Calculated properties

- an O vacancy near the interface of SiO2 on Si0.5Ge0.5(001) strained to Si, 1.8 Å into the amorphous SiO2 from interface 1, at a site bonded to 2 Si: r²SCAN (remark: one site in one model; shallow levels aren't counted) stable charge across the gap of Si0.5Ge0.5 0.00 e